1. clean ruthenium (0001) surface, bis(cyclopentadienyl)dimethylhafnium adsorbed on a full inhibitor layer of pyridine (bound by pyridine → pyridine*; 2.5 per nm²), supercell area of 1.57 nm²: transition-state theory on r2SCAN+rVV10 (remark: not checked against measurements; with estimated vibrations) Arrhenius activation energy of molecular desorption (250 °C) 0.70 eV, log10 of the prefactor of molecular desorption in s⁻¹ (250 °C) 17.8, log10 of the rate constant of molecular desorption in s⁻¹ (150 °C) 9.4, log10 of the rate constant of molecular desorption in s⁻¹ (250 °C) 11.0, log10 of the rate constant of molecular desorption in s⁻¹ (350 °C) 12.1